According to optB88-vdW//r2SCAN+rVV10, a full inhibitor layer of 1,3-dimethylimidazol-2-ylidene (bound by IMe → C5H7N2* + ½ H2) on bare Ru(0001) (1.57 nm² cell, 3.8 molecules per nm²) (remark: r2SCAN+rVV10 missed its lab check on layers' densities and losses) has a mean reaction energy per molecule of -1.89 eV and a reaction energy of putting back the most weakly held molecule of -0.69 eV. At the ωB97M-V//r2SCAN+rVV10 level, a full inhibitor layer of butanethiol (bound by BuSH + Cl* → C4H9S* + HCl) on Si(100)-2×1:Cl, with a single Cl on every dimer atom (1.18 nm² periodic slab, molecular surface concentration 6.8 nm⁻²) (remark: r2SCAN+rVV10 missed its lab check on layers' densities and losses; the full layer is unfavourable at 200 °C and 100 Pa; this layer may not form) shows a mean reaction energy per molecule of 0.09 eV and a reaction energy of putting back the most weakly held molecule of -0.07 eV. At the HSE06-D3(BJ)//r2SCAN+rVV10 level, a full inhibitor layer of acetylacetone (enol) (bound by Hacac + OH* → C5H7O2* + H2O) on hydroxylated monoclinic ZrO2(-111), with 4.5 bridging OH per nm² (1.33 nm² cell, 3.0 molecules per nm²) (remark: r2SCAN+rVV10 missed its lab check on layers' densities and losses) shows a mean reaction energy per molecule of -0.97 eV and a reaction energy of putting back the most weakly held molecule of -0.60 eV. At the optB88-vdW//r2SCAN+rVV10 level, a full inhibitor layer of 1-hexene (bound by BuCHCH2 + H* → C6H13*) on a-SiO2 with an OH site density of 4.1 sites/nm² (1.45 nm² periodic slab, molecular surface concentration 3.4 nm⁻²) (remark: r2SCAN+rVV10 missed its lab check on layers' densities and losses; one patch of a glass that a learned potential made; the slab has a lower form; this layer may not form) shows a mean reaction energy per molecule of -1.18 eV and a reaction energy of putting back the most weakly held molecule of -1.20 eV. At the r2SCAN+rVV10 level, a full inhibitor layer of hexafluoroacetylacetone (enol) (bound by Hhfac → C5HO2F6* + ½ H2) on pristine W(110) (1.48 nm² periodic slab, molecular surface concentration 2.0 nm⁻²) (remark: this method missed its lab check on layers' densities and losses) shows a mean reaction energy per molecule of -4.30 eV and a reaction energy of putting back the most weakly held molecule of -4.28 eV. At the HSE06-D3(BJ)//r2SCAN+rVV10 level, a full inhibitor layer of CF3COOH (bound by CF3COOH + OH* → C2O2F3* + H2O) on a-HfO2 with an OH site density of 6.7 sites/nm² (1.19 nm² periodic slab, molecular surface concentration 4.2 nm⁻²) (remark: r2SCAN+rVV10 missed its lab check on layers' densities and losses; one patch of a glass that a learned potential made) shows a mean reaction energy per molecule of -0.59 eV and a reaction energy of putting back the most weakly held molecule of 0.00 eV. According to optB88-vdW//r2SCAN+rVV10, a full inhibitor layer of bis(dimethylamino)dimethylsilane (bound by SiMe2(NMe2)2 + H* → SiC4H12N* + C2H7N) on (0001) surface of β-Si3N4 with 6.0 OH and 6.0 NH groups per square nanometre (1.50 nm² periodic slab, molecular surface concentration 2.0 nm⁻²) (remark: r2SCAN+rVV10 missed its lab check on layers' densities and losses; the slab has a lower form) has a mean reaction energy per molecule of -1.28 eV and a reaction energy of putting back the most weakly held molecule of -1.48 eV. At the RPBE//r2SCAN+rVV10 level, a full inhibitor layer of methanethiol (bound by MeSH → CH3S* + ½ H2) on bare TiN(100) (1.78 nm² cell, 6.2 molecules per nm²) (remark: r2SCAN+rVV10 missed its lab check on layers' densities and losses; its electronic state is in doubt) shows a mean reaction energy per molecule of -0.23 eV and a reaction energy of putting back the most weakly held molecule of 0.69 eV. According to optB88-vdW//r2SCAN+rVV10, a full inhibitor layer of 1-hexene (bound by BuCHCH2 → C6H11* + ½ H2) on pristine Cu(111) (1.48 nm² periodic slab, molecular surface concentration 2.7 nm⁻²) (remark: r2SCAN+rVV10 missed its lab check on layers' densities and losses; the full layer is unfavourable at 200 °C and 100 Pa) has a mean reaction energy per molecule of -0.06 eV and a reaction energy of putting back the most weakly held molecule of -0.08 eV. At the rev-vdW-DF2//r2SCAN+rVV10 level, a full inhibitor layer of diethyl disulfide (bound by Et2S2 → 2 C2H5S*) on pristine Mo(110) (1.54 nm² periodic slab, molecular surface concentration 2.6 nm⁻²) (remark: r2SCAN+rVV10 missed its lab check on layers' densities and losses) shows a mean reaction energy per molecule of -4.98 eV and a reaction energy of putting back the most weakly held molecule of -4.24 eV. At the rev-vdW-DF2//r2SCAN+rVV10 level, a full inhibitor layer of 3-hexyne (bound by hexyne + H* → C6H11*) on a-Ta2O5 with an OH site density of 4.7 sites/nm² (1.27 nm² periodic slab, molecular surface concentration 3.1 nm⁻²) (remark: r2SCAN+rVV10 missed its lab check on layers' densities and losses; one patch of a glass that a learned potential made; the slab has a lower form; this layer may not form) shows a mean reaction energy per molecule of -1.78 eV and a reaction energy of putting back the most weakly held molecule of -1.82 eV. According to RPBE//r2SCAN+rVV10, a full inhibitor layer of aniline (bound by aniline → C6H6N* + ½ H2) on pristine Co(0001) (1.47 nm² periodic slab, molecular surface concentration 2.0 nm⁻²) (remark: r2SCAN+rVV10 missed its lab check on layers' densities and losses) has a mean reaction energy per molecule of 0.94 eV and a reaction energy of putting back the most weakly held molecule of 1.21 eV.